Calculated properties

Task: estimate the r2SCAN meta-GGA result for YScCTe (space group P63mc, no. 186).
Answer: Y-site V_zz 2.08 ×10²¹ V/m², Y-site field-gradient asymmetry parameter 0.00, Sc-site V_zz 0.49 ×10²¹ V/m², Sc-site field-gradient asymmetry parameter 0.00, magnitude of the Sc quadrupole coupling constant 2.61 MHz and position of the highest-frequency peak in the scandium NQR spectrum 0.559 MHz

Q: What does r2SCAN+rVV10 give for Na3PaPu3Te8 (space group R-3m)?
A: The V/N is 34.3 Å3/atom.

Q: What does r2SCAN+rVV10 give for Cs2NaYbBr6 double perovskite?
A: The formation energy from the elements is -2.00 eV per atom.

Task: estimate the r2SCAN meta-GGA result for Ti6CoGe2 (space group P-62m, no. 189).
Answer: bulk elastic modulus 139 GPa

Q: What does r2SCAN meta-GGA give for potassium beryllium oxalate (space group Pnma, no. 62)?
A: The K-site V_zz is -0.89 ×10²¹ V/m², the K-site field-gradient asymmetry parameter is 0.25, the magnitude of the K quadrupole coupling constant is 1.30 MHz, the position of the highest-frequency peak in the potassium NQR spectrum is 0.656 MHz, the Be-site V_zz is -0.25 ×10²¹ V/m² and the Be-site field-gradient asymmetry parameter is 0.00.

Task: estimate the r2SCAN+rVV10 shifted to the HSE06 gap result for RbYbSb (space group P4/nmm, no. 129).
Answer: ordinary index n_o at 589 nm (E ⊥ c) 2.97 and n_c(589 nm) 2.76

Task: estimate the r2SCAN+SOC result for K2PtC2 (space group P-3m1, no. 164).
Answer: spin splitting of the valence band 0.00 meV, linear-in-k valence-band spin-splitting parameter 0.00 eV Å, conduction band spin-splitting energy 0.00 meV and spin-splitting strength α in the conduction band 0.00 eV Å

Q: What does r2SCAN meta-GGA give for Ti2Rh3Pt3 (space group Pmmm)?
A: The real part of the relative permittivity at 633 nm is 7.7 and the ε″(633 nm) is 47.

Task: estimate the r2SCAN meta-GGA result for Ca4RuGa (space group C2/c, no. 15).
Answer: wavelength of the reflectance dip 390 nm and reflectivity at the dip 46 %

Q: What does r2SCAN+U give for iron(III) tellurite (space group Pnma, no. 62)?
A: The shortest Te–O distance is 1.86 Å and the shortest Fe–O distance is 1.91 Å.

Q: What does r2SCAN meta-GGA give for Sc2TiPt3 (space group Immm, no. 71)?
A: The unscreened intraband plasma energy is 3.80 eV, the minimum principal-axis bare plasma energy ħω_p,min is 1.87 eV, the lowest volume plasmon energy E_p is 12.17 eV, the solar absorptance at zero transmittance is 45 %, the daylight transmission at 10 nm thickness is 24 % and the width of the hyperbolic region is 0.00 eV.

Q: What does r2SCAN meta-GGA give for PdAu2Sn2Sb2 (space group C2/m, no. 12) (remark: metallic, and in good metals electrons carry most of the heat)?
A: The B/G is 3.13, the v_l is 3.49 km/s, the transverse sound velocity is 1.65 km/s, the average acoustic velocity is 1.86 km/s, the θ_D is 194 K and the minimum phonon thermal conductivity is 0.46 W/m·K.